Simulation summary

Within r2SCAN, neutral antisite In on the P sublattice (In_P) (site 4 of 4) in trigonal In6NP4As in P3m1 (36-atom supercell, elemental reference states) is found to have an E_f of 2.69 eV. Within r2SCAN, a neutral Al monovacancy (V_Al) in trigonal Mo2Al in P-3m1 (27-atom host supercell) is found to have an average outward relaxation of the first-neighbor shell around the defect of -0.024 angstrom and a greatest distance moved by any host atom of 0.124 angstrom. A Mn-on-Ni substitution (Mn_Ni) in rhombohedral BiNiF6 in R-3 (1 in every 4 substituted) was studied in HSE06 (remark: doubtful: it includes the strain energy of another functional's geometry), where its ΔE_sub equals -3.35 eV. Within HSE06, Se substituting for S (site 4 of 6) in a sheet of Sb3AsS6 (1 in 18) (remark: doubtful: it relaxed to a cell whose proportions differ from the given one's by over 8%) is found to have an E_vac − E_CBM of 4.12 eV. A (11-20)-oriented surface of hexagonal LaZnSi in P-6m2 (t_film = 23.0 Å) was studied in r2SCAN, where its specific surface energy equals 1.37 J/m². Within vdW-DF3-opt2, a thin film exposing the (100) face of WPd3 (film thickness ca. 9 Å, {0001} surface in the underlying hexagonal setting, Au substitution at the outermost Pd positions) is found to have a WF of 5.39 eV. Within PBEsol, a (110)-oriented surface of tetragonal Y2ScZn in P4mm (t_film = 7.3 Å) is found to have a WF of 3.17 eV. monoclinic Ru2O5 in C2/m was studied in PBEsol, where its Debye temperature from elastic constants equals 452.3 K. La3Cu in P4/mmm was studied in HSE06, where its calculated bandgap equals 0.00 eV. Within PBEsol, triclinic Nb10PtAu in P-1 is found to have a formation energy from the elements of -0.15 eV per atom. H2P2ZrO6 in P-3 was studied in rVV10, where its electron effective mass equals 1.16 m0. A (101)-oriented surface of tetragonal LaCu2Zn4 in I4/mmm (t_film = 12.1 Å) was studied in HSE06, where its calculated bandgap equals 0.00 eV. A (11-20)-oriented surface of rhombohedral ordered Ga0.2Al0.8P0.4As0.6 in R3m (t_film = 7.9 Å) was studied in PBEsol, where its E_vac − E_CBM equals 4.36 eV. A (10-10)-oriented surface of hexagonal Y2CuAl3 in P6_3/mmc (t_film = 4.8 Å) was studied in r2SCAN+D3(BJ)-ATM, where its WF equals 3.11 eV. orthorhombic MoPt2SiGe2 in Pmc2_1 was studied in HSE06 (remark: doubtful: it includes the strain energy of another functional's geometry), where its formation energy from the elements equals -0.58 eV per atom. In experiments on HgS (phase not stated), the ionisation energy is 5.9 eV (photoelectric threshold). The (100) surface of HgS in Pmmn (4.2 Å film) was studied in HSE06, where its ionization potential (IP) equals 6.41 eV. Measurements on MnCo2Sn (Fm-3m) find an ordered moment of 4 μB (L2_1, for Mn). L21 MnCo2Sn was studied in r2SCAN+rVV10, where its density of states within about 0.4 eV of the Fermi energy equals 0.539 states/eV per atom, its spin polarization around the Fermi energy equals 2.60 % and its maximum site-projected spin moment equals 3.439 Bohr magnetons. Within r2SCAN, hexagonal Ti2PtCuAl2 in P-6m2 is found to have a density of states within about 0.4 eV of the Fermi energy of 0.773 states/eV per atom. A (10-10)-oriented surface of hexagonal Sc3NiAl3Si2 in P-62m (t_film = 11.3 Å) was studied in HISS, where its calculated bandgap equals 0.00 eV. A Re-on-Ga substitution (Re_Ga) (site 2 of 2) in monoclinic CaGa4O7 in C2/c (1 in every 8 substituted) was studied in r2SCAN, where its ΔE_sub equals 4.78 eV. Within AM05, neutral antisite Cu on the W sublattice (Cu_W) (12-fold site) in orthorhombic W2RuCuAl4 in Pmm2 (32-atom supercell, elemental reference states) (remark: doubtful: it includes the strain energy of another functional's geometry) is found to have an E_f of -0.25 eV. Within SOGGA, a neutral N vacancy (site 2 of 6) in HfZrTi4N6 in P3m1 (48-atom cell, from the pure elements) (remark: doubtful: it includes the strain energy of another functional's geometry) is found to have an E_f of 3.24 eV. Within PET-OMat-S (machine-learned potential), the (001) surface of AuCu3Al2 in I41/amd (17.2 Å film) is found to have a specific surface energy of 1.52 J/m². Within sX-LDA, a (001)-oriented surface of cubic PtPS in P2_13 (t_film = 5.8 Å) (remark: doubtful: this k-mesh is coarse for a metal) is found to have a WF of 5.31 eV. Within r2SCAN, a (110)-oriented surface of monoclinic Sc2PdZn6 in C2/m (t_film = 9.5 Å) is found to have a mean NN distance of 2.554 angstrom, a distance between the top and bottom atomic planes of the slab of 7.704 angstrom and a minimum atomic pair distance r_min of 2.444 angstrom. Within PBEsol, a (110)-oriented surface of tetragonal Cr2Mn3Al in P4/mmm (t_film = 7.9 Å) (remark: doubtful) is found to have a WF of 4.99 eV. Within SevenNet-l3i5 (machine-learned potential), tetragonal ordered Hf0.75Zr0.25C in P4/mmm is found to have an atomic volume of 12.7 Å3/atom. Within GAM, a (001)-oriented surface of tetragonal TiMnSb in P4/nmm (t_film = 12.1 Å) is found to have a specific surface energy of 0.36 J/m². Neutral antisite Al on the Sc sublattice (Al_Sc) in trigonal Sc3AgAl3Ge2 in P31m (27-atom host supercell) was studied in PBEsol, where its density of states within about 0.4 eV of the Fermi energy equals 0.495 states/eV per atom. tetragonal ZrW2MoN2 in P4mm was studied in HSE06 (remark: doubtful: it includes the strain energy of another functional's geometry), where its formation energy from the elements equals -0.10 eV per atom. A Bi-on-Mg substitution (Bi_Mg) in AlB2-type magnesium diboride in P6/mmm (6.25% Bi doping) was studied in r2SCAN, where its density of states within about 0.4 eV of the Fermi energy equals 0.202 states/eV per atom. La8Pt5AuPb2 in Fmm2 was studied in PBEsol, where its density of states within about 0.4 eV of the Fermi energy equals 0.737 states/eV per atom and its energy of mixing ΔE_mix (reference states: La4Au3Pb and La4Pt3Pb, both in space group Pmm2) equals 5.268 meV/atom.